First-principles data

When CH3NCH2 on Si-terminated Mo3Si(110) with 11.8 preadsorbed Si atoms per nm² (1.35 nm² cell) is calculated with RPBE//rev-vdW-DF2 (remark: the same calculation in rev-vdW-DF2 missed its lab check on clean surfaces), the ΔE_ads (negative for stable adsorption) is -1.03 eV and the change in adsorbate binding energy from the clean surface (positive = weakened, negative = strengthened) is -0.34 eV.
We ran RPBE-D3//r²SCAN+rVV10 on HBr adsorbed on α-cristobalite SiO2(101) with 4.9 OCH3 per nm² (coverage 0.61 per nm², intact) (remark: not checked against measurements; distant slab atoms move, so it may depend on the cell's size; at best metastable, as a reacted form is lower in r2SCAN+rVV10) and found that its binding energy to the surface (negative if bound) is -0.32 eV.
When Al(dmap)(CH3)2 adsorbed on Al/Cu-terminated θ-CuAl2(101) (dmap: 1-dimethylamino-2-propoxide) is calculated with r²SCAN+rVV10//rev-vdW-DF2 (remark: the same calculation in rev-vdW-DF2 missed its lab check), the ΔE_ads (negative for stable adsorption) is -1.68 eV and the formation energy w.r.t. Al(s) + CH4(g) + H2O(g) + NH3(g) + H2(g) is 3.11 eV.
We ran rev-vdW-DF2 on F adatom on Al/Rh-terminated RhAl(110) pre-dosed with Al(CH3) at 6.9 nm⁻² (1.01 nm² cell) (remark: this method missed its lab check on clean surfaces; the surface itself rearranges; the layer rearranges into a higher form than its reference, and a lower one may exist) and found that its ΔE_ads (negative for stable adsorption) is -4.58 eV and its change in adsorbate binding energy from the clean surface (positive = weakened, negative = strengthened) is 0.14 eV.
We ran RPBE//rev-vdW-DF2 on O3 adsorbed on Ru(0001) precovered with 9.8 CO per nm² (1.02 nm² cell) (remark: the same calculation in rev-vdW-DF2 missed its lab check on clean surfaces; an adsorbed state may be short-lived; it may split as it lands) and found that its ΔE_ads (negative for stable adsorption) is -1.56 eV.
We ran RPBE//rev-vdW-DF2 on MoO2I2 adsorbed on Mo(110) already carrying 10.7 NH adsorbates per square nanometre (1.12 nm² cell) (remark: the same calculation in rev-vdW-DF2 missed its lab check on clean surfaces; the layer rearranges into a higher form than its reference, and a lower one may exist) and found that its ΔE_ads (negative for stable adsorption) is -0.72 eV.
We ran RPBE//rev-vdW-DF2 on IrH(PF3)4 adsorbed on Ir(111) already carrying 5.6 NH adsorbates per square nanometre (1.61 nm² cell) (remark: the same calculation in rev-vdW-DF2 missed its lab check on clean surfaces; the layer has a lower arrangement that the search missed; the search may have missed a lower arrangement of the layer) and found that its ΔE_ads (negative for stable adsorption) is 0.31 eV.
When AsH3 adsorbed on a bare GaN(10-10) slab (coverage 1.01 per nm², intact) is calculated with RPBE-D3//r²SCAN+rVV10 (remark: not checked against measurements), the binding energy to the surface (negative if bound) is -0.76 eV.
When Si2H6 adsorbed on bare bixbyite-structured In2O3(111) (coverage 0.56 per nm², intact) is calculated with r²SCAN+rVV10 (remark: not checked against measurements; at best metastable, as a reacted form is lower in r2SCAN+rVV10), the binding energy to the surface (negative if bound) is -0.71 eV.
We ran r²SCAN+rVV10//rev-vdW-DF2 on Ni(iPr-dad)2 adsorbed on Ni/Si-terminated NiSi(111) precovered with 7.8 Ni per nm² (1.54 nm² cell, iPr-dad: 1,4-diisopropyl-1,4-diazabutadiene) (remark: the same calculation in rev-vdW-DF2 missed its lab check on clean surfaces) and found that its ΔE_ads (negative for stable adsorption) is -3.43 eV.
When SiH3Cl adsorbed on Si-terminated tetragonal WSi2(112) precovered with 4.8 CH3 per nm² (1.24 nm² cell) is calculated with optB88-vdW//rev-vdW-DF2 (remark: the same calculation in rev-vdW-DF2 missed its lab check on clean surfaces), the ΔE_ads (negative for stable adsorption) is -0.31 eV and the change in adsorbate binding energy from the clean surface (positive = weakened, negative = strengthened) is 0.08 eV.
We ran RPBE//rev-vdW-DF2 on H2 adsorbed on Si-terminated PtSi(011) (axes b < a < c) precovered with 5.1 CH3 per nm² (1.58 nm² cell) (remark: the same calculation in rev-vdW-DF2 missed its lab check on clean surfaces) and found that its ΔE_ads (negative for stable adsorption) is 0.02 eV.